First-principles data

TaVO₅ (P2/m), at 2.5 GPa | r2SCAN meta-GGA | lattice parameter a: 3.781 Å | length of lattice vector b: 3.650 Å | unit-cell parameter c: 12.56 Å | density: 6.024 g/cc | average nearest-neighbor distance ⟨dNN⟩: 1.830 Å | shortest O nearest-neighbour distance: 1.727 Å